With r2SCAN, we obtain for LaTa6Sn6 (P6/mmm) a shortest Ta–Ta distance of 2.90 Å, a d_NN(Ta–Sn) of 2.92 Å and a d_NN(La–Sn) of 3.24 Å. Calculations on rhombohedral intermetallic Ca3Mg2Zn7 (R-3m, No. 166) with r2SCAN yield a shortest Zn–Zn distance of 2.68 Å, a d_NN(Mg–Zn) of 2.77 Å, a d_NN(Ca–Zn) of 3.14 Å and a d_NN(Ca–Mg) of 3.22 Å. With r²SCAN+rVV10, we obtain for Cs2CaHg2Se4 (C2/m) a d_NN(Hg–Se) of 2.58 Å, a d_NN(Ca–Se) of 2.97 Å and a d_NN(Cs–Se) of 3.67 Å. With r2SCAN, we obtain for tetragonal ordered Sn0.5Ge0.25Si0.25 (I-42d, No. 122) a d_NN(Sn–Si) of 2.61 Å and a d_NN(Sn–Ge) of 2.65 Å. With r2SCAN, we obtain for tetragonal lanthanum cobalt aluminum boride La2Co5AlB2 (P4/mbm, No. 127) a d_NN(Co–B) of 2.12 Å, a d_NN(La–B) of 2.73 Å and a d_NN(Co–Al) of 2.76 Å. Calculations on monoclinic lithium manganese tin oxide Li4Mn3SnO8 (C2/m, No. 12) with r²SCAN+U yield a d_NN(Mn–O) of 1.96 Å, a d_NN(Sn–O) of 2.04 Å and a d_NN(Li–O) of 2.06 Å. Calculations on tetragonal yttrium rhodium iridium phosphide Y2Rh3IrP4 (P-4m2, No. 115) with r2SCAN yield a d_NN(Rh–P) of 2.31 Å, a d_NN(Ir–P) of 2.44 Å and a d_NN(Y–P) of 3.07 Å. With r2SCAN, we obtain for Ta8W2Mo (C2/m) a d_NN(Ta–W) of 2.71 Å and a d_NN(Ta–Mo) of 2.74 Å.